{"compound": "Y₂O₃ with an amorphous structure", "system": "reaction Y-O + NH3 → Y-NH2 + H-O of one molecule with one Y-O bond, at one 2.44 Å bond picked as typical, with the attacked Y bonded to 6 O, and the leaving O to 4 Y at angles of 100°, 106° and 142° to the bond, with the molecule beside it, before it reacts", "method": "r2SCAN+rVV10", "remark": "a learned potential made the glass; other bonds change too", "net atomic charge on the attacked Y (Bader) [e]": 2.20, "Bader effective charge of the departing O atom [e]": -1.47, "net Bader charge on the reacting molecule's N [e]": -1.50, "AIM charge on the hydrogen atom being transferred [e]": 0.45}